{"formula": "BiSc3F6", "sg": "Cmcm", "xc": "r2SCAN+rVV10", "V/N [Å³/atom]": 18.4}
{"formula": "Zn3AlCrN4", "sg": "P2_1/c", "xc": "r2SCAN", "enthalpy of formation [eV per atom]": -0.50}